Calculated properties

- AuO (P21/c), (110) face, 7.8 Å film: DFT-HSE06 (remark: doubtful: it includes the strain energy of another functional's geometry) surface formation energy 1.13 J m-2
- Na3VBr6 (C2), (100) face, 13.4 Å film: r²SCAN+D3(BJ) (remark: doubtful: it includes the strain energy of another functional's geometry) surface formation energy 0.32 J m-2